formula	case	theory	remark	result
interstitial H near the interfaces of the Si(001)/SiO₂/HfO₂ stack	0.7 Å into the Si from interface 1, the upper (001) face of Si against SiO₂, bonded to 2 Si at charge +1, bonded to 1 Si at charge -1	HSE06	one site in one model; a metastable level; this method missed its lab check	+1/0 trap level above the silicon valence band edge 0.92 eV; trap level depth E_c − E_t for the +1/0 transition, relative to E_c of silicon 0.20 eV; (+1/0) charge transition level above the VBM of amorphous SiO₂ 4.88 eV; E_c − E(+1/0), amorphous SiO₂ 2.59 eV; (+1/0) charge transition level above the VBM of amorphous HfO₂ 4.12 eV; E_c − E(+1/0), amorphous HfO₂ 1.43 eV
Si•(O₂Si) dangling bond near the Si(110)/SiO₂ boundary	at a depth of 1.4 Å in amorphous SiO₂ from interface 1	r2SCAN	one site in one model; one charge is only metastable; the same calculation in HSE06 missed its lab check	0/-1 trap level above the silicon valence band edge 1.25 eV
an O vacancy near the interface of Si4O5N2 on Si(001)	1.3 Å into the amorphous Si4O5N2 from interface 2, at a site bonded to 2 Si	HSE06	one site in one model; one charge is only metastable; this method missed its lab check	+2/+1 trap level above the silicon valence band edge -0.03 eV; trap level depth E_c − E_t for the +2/+1 transition, relative to E_c of silicon 1.16 eV; (+2/+1) charge transition level above the VBM of amorphous Si₄O₅N₂ 2.22 eV; E_c − E(+2/+1), amorphous Si₄O₅N₂ 3.78 eV; +2/0 trap level above the silicon valence band edge -0.85 eV; trap level depth E_c − E_t for the +2/0 transition, relative to E_c of silicon 1.97 eV